Calculated properties

compound & symmetry & case & functional & remark & result \\
\hline
ullmannite-type NiSbSe & - & r2SCAN-relaxed structure & r²SCAN + Boltzmann transport with a constant mean free path & this method missed its lab check; the mean Hall coefficient's sign depends on the scattering that is assumed; the bands' parts of the mean Hall coefficient nearly cancel, so unequal scattering could change even its sign & low-field Hall coefficient R$_{0}$ at T = 295 K 3.33 ×10⁻¹⁰ m³/C \\
orthorhombic HfMoGe & #62 & after r2SCAN structural relaxation, unit cell with b < a < c & HSE06 + Boltzmann transport with a constant mean free path & the same calculation in r2SCAN missed its lab check; a component's sign depends on the scattering that is assumed & normal Hall coefficient at 295 K (low field along a, negative for n-type conduction) 4.70 ×10⁻¹⁰ m³/C; ordinary Hall coefficient R$_{0}$ at 295 K in a weak field parallel to b (negative for electron-like carriers) -5.09 ×10⁻¹⁰ m³/C; ordinary part of the weak-field Hall coefficient at 295 K for H//c (R$_{H}$ < 0 if electron-like) 4.64 ×10⁻¹⁰ m³/C; direction-averaged ordinary low-field Hall coefficient R$_{H}$ at 295 K (negative for electrons) 1.42 ×10⁻¹⁰ m³/C \\
orthorhombic YNiAl$_{2}$ & #63 & r2SCAN cell and atomic positions, with b > c > a & HSE06 + Boltzmann transport with a constant relaxation time & the same calculation in r2SCAN missed its lab check on Hall coefficients for a constant mean free path; a component's sign depends on the scattering that is assumed; so anisotropic that a polycrystal's value can lie far from the mean & normal Hall coefficient at 295 K (low field along a, negative for n-type conduction) -0.057 ×10⁻¹⁰ m³/C; ordinary Hall coefficient R$_{0}$ at 295 K in a weak field parallel to b (negative for electron-like carriers) 3.06 ×10⁻¹⁰ m³/C; ordinary part of the weak-field Hall coefficient at 295 K for H//c (R$_{H}$ < 0 if electron-like) 3.29 ×10⁻¹⁰ m³/C; direction-averaged ordinary low-field Hall coefficient R$_{H}$ at 295 K (negative for electrons) 2.10 ×10⁻¹⁰ m³/C \\
C15 ScIr2 & Fd-3m & r2SCAN structure & HSE06 + Boltzmann transport with a constant mean free path & the same calculation in r2SCAN missed its lab check; the lattice has imaginary phonons at 295 K in one or more functionals; the mean Hall coefficient's sign depends on the scattering that is assumed & low-field Hall coefficient R$_{0}$ at T = 295 K 4.69 ×10⁻¹⁰ m³/C \\